monoclinic strontium tetrachloroaluminate (space group P2/c, No. 13)
functional: r²SCAN+rVV10
d$_{NN}$(Al–Cl): 2.15 Å
d$_{NN}$(Sr–Cl): 3.00 Å

monoclinic KTlHgS$_{2}$ (space group P2/c, No. 13)
functional: r²SCAN+rVV10
d$_{NN}$(Hg–S): 2.35 Å
d$_{NN}$(Tl–S): 2.81 Å
d$_{NN}$(K–S): 3.23 Å

tetragonal Ba$_{2}$TaO$_{4}$ (space group I4/mmm, No. 139)
functional: r2SCAN meta-GGA
d$_{NN}$(Ta–O): 2.02 Å
d$_{NN}$(Ba–O): 2.69 Å

tetragonal TaNbSe (space group P4/nmm, No. 129)
functional: r²SCAN+rVV10
d$_{NN}$(Nb–Se): 2.66 Å
d$_{NN}$(Ta–Se): 2.82 Å

tetragonal ZrTa$_{3}$C$_{4}$ (space group I4/mmm, No. 139)
functional: r2SCAN meta-GGA
d$_{NN}$(Ta–C): 2.23 Å
d$_{NN}$(Zr–C): 2.26 Å

rhombohedral Zr$_{2}$GaC (space group R$\bar{3}$m, No. 166)
functional: r2SCAN meta-GGA
d$_{NN}$(Zr–C): 2.31 Å
d$_{NN}$(Zr–Ga): 2.95 Å

rhombohedral Ba$_{4}$N$_{2}$F (space group R$\bar{3}$m, No. 166)
functional: r²SCAN+rVV10
d$_{NN}$(Ba–N): 2.72 Å
d$_{NN}$(Ba–F): 2.89 Å

orthorhombic Sr$_{3}$Pt$_{2}$In$_{2}$ (space group Pbcm, No. 57)
functional: r2SCAN meta-GGA
d$_{NN}$(Pt–In): 2.75 Å
d$_{NN}$(Sr–Pt): 3.13 Å
d$_{NN}$(Sr–In): 3.29 Å

Nb4AlC3 (space group P63/mmc)
functional: r2SCAN meta-GGA
d$_{NN}$(Nb–C): 2.17 Å
d$_{NN}$(Nb–Al): 2.90 Å

monoclinic C$_{18}$H$_{8}$O$_{6}$Re$_{2}$ (space group P2$_{1}$/c, No. 14)
functional: r²SCAN+rVV10
d$_{NN}$(H–C): 1.08 Å
d$_{NN}$(C–O): 1.16 Å
nearest-neighbour C–C distance: 1.21 Å
d$_{NN}$(Re–C): 1.90 Å

orthorhombic Ba$_{3}$Ti$_{2}$O$_{7}$ (space group Fmm2, No. 42)
functional: r2SCAN meta-GGA
d$_{NN}$(Ti–O): 1.89 Å
d$_{NN}$(Ba–O): 2.74 Å

CaVO3 (space group R-3c)
functional: r2SCAN meta-GGA
d$_{NN}$(V–O): 1.91 Å
d$_{NN}$(Ca–O): 2.36 Å

tetragonal Mg$_{2}$GeSe$_{4}$ (space group I$\bar{4}$2m, No. 121)
functional: r²SCAN+rVV10
d$_{NN}$(Ge–Se): 2.37 Å
d$_{NN}$(Mg–Se): 2.61 Å

monoclinic SrCaRu (space group C2/m, No. 12)
functional: r²SCAN+rVV10
nearest-neighbour Ru–Ru distance: 2.34 Å
d$_{NN}$(Ca–Ru): 2.88 Å
d$_{NN}$(Sr–Ru): 3.13 Å

tetragonal Ba$_{3}$TiO$_{5}$ (space group I4/mcm, No. 140)
functional: r2SCAN meta-GGA
d$_{NN}$(Ti–O): 1.81 Å
d$_{NN}$(Ba–O): 2.65 Å

β-Ge3N4 (space group P63/m)
functional: r2SCAN meta-GGA
d$_{NN}$(Ge–N): 1.83 Å

β-BaV$_{2}$(P$_{2}$O$_{7}$)$_{2}$
functional: r²SCAN+U
d$_{NN}$(P–O): 1.50 Å
d$_{NN}$(V–O): 1.95 Å
d$_{NN}$(Ba–O): 2.79 Å

cubic In$_{3}$(PO$_{4}$)$_{2}$ (space group I$\bar{4}$3d, No. 220)
functional: r2SCAN meta-GGA
d$_{NN}$(P–O): 1.53 Å
d$_{NN}$(In–O): 2.10 Å

tetragonal Dy$_{2}$Mo$_{2}$O$_{7}$ (space group I4$_{1}$/a, No. 88)
functional: r²SCAN+U
d$_{NN}$(Mo–O): 2.00 Å
d$_{NN}$(Dy–O): 2.23 Å

chalcopyrite zinc tin arsenide
functional: r²SCAN+rVV10
d$_{NN}$(Zn–As): 2.45 Å
d$_{NN}$(Sn–As): 2.61 Å

monoclinic Li(XeF$_{2}$)$_{3}$(AsF$_{6}$) (space group P2$_{1}$, No. 4)
functional: r²SCAN+rVV10
d$_{NN}$(As–F): 1.73 Å
d$_{NN}$(Li–F): 1.93 Å
d$_{NN}$(Xe–F): 1.98 Å

stannite Cu$_{2}$CdSiTe$_{4}$ (space group I$\bar{4}$2m, No. 121)
functional: r²SCAN+rVV10
d$_{NN}$(Si–Te): 2.55 Å
d$_{NN}$(Cu–Te): 2.56 Å
d$_{NN}$(Cd–Te): 2.83 Å

monoclinic AgZnInTe$_{3}$ (space group Cm, No. 8)
functional: r²SCAN+rVV10
d$_{NN}$(Zn–Te): 2.60 Å
d$_{NN}$(Ag–Te): 2.75 Å
d$_{NN}$(In–Te): 2.76 Å

monoclinic Ga$_{2}$AlTe$_{3}$ (space group C2/m, No. 12)
functional: r²SCAN+rVV10
nearest-neighbour Ga–Ga distance: 2.43 Å
d$_{NN}$(Ga–Al): 2.47 Å
d$_{NN}$(Al–Te): 2.63 Å
d$_{NN}$(Ga–Te): 2.67 Å